Simulation summary

r2SCAN+rVV10 run on BPO4 (#218) finished: theoretical minimum direct energy gap = 7.60 eV
HSE run on ilmenite-type TiSnO3 (#148) finished: theoretical minimum direct energy gap = 2.48 eV
HSE run on scandium indium tin selenide Sc3In3SnSe7 (#146) finished: theoretical minimum direct energy gap = 1.70 eV, theoretical E_g (with SOC) = 1.36 eV
HSE run on Rb2CuSbCl6 (#225) finished: theoretical minimum direct energy gap = 2.85 eV